Computed values

Measurements on CaCTeO5 (Pbca) find a density of 4.171 g/cm³ (mroseite, X-ray density).
Task: estimate the r²SCAN result for CaCTeO5 (Pbca).
Answer: mass density 4.20 g/cm3, decomposition energy (negative if stable) -16 meV/atom and E_coh per atom 5.20 eV atom⁻¹

Task: estimate the r2SCAN+rVV10 result for hexagonal Sb2Si3O9 (P6_3/m).
Answer: mass density 4.18 g/cm3, decomposition energy (negative if stable) -4 meV/atom and E_coh per atom 5.75 eV atom⁻¹